First-principles data

* Ti3VCrMnC (F-43m): r2SCAN bulk modulus 127 GPa
* F4N2NiO2 (P-1, #2): HSE06 calculated least direct gap 2.28 eV